First-principles data

When nickel manganese oxide (NiMn2O6) (P42/mnm) is calculated with r²SCAN+U, the energy of the lowest non-altermagnetic order relative to the lowest altermagnetic order is -5.8 meV per magnetic atom.

When zirconium tungsten nitride (ZrWN2) (Pnma) is calculated with r²SCAN, the density is 11.38 g/cm³, the cohesive energy of the solid is 6.99 eV per atom and the Fermi-level density of states is 0.32 per eV per atom.

When MnV11N6H2 (Cm) is calculated with r²SCAN, the density is 6.16 g/cm³, the energy above the convex hull of competing phases is 42 meV per atom, the cohesive energy of the solid is 5.33 eV per atom and the Fermi-level density of states is 0.50 per eV per atom.

We ran r²SCAN+rVV10 on Mn2GeSe5 (P3m1) (remark: the magnetic order is undecided) and found that its maximum local moment m_max is 3.53 μ_B, its magnetisation μ0M is 0.43 T, its magnitude of the spin polarization at the Fermi level is 87 % and its energy gain of the FM state over the most stable alternative spin configuration is 3 meV per magnetic atom.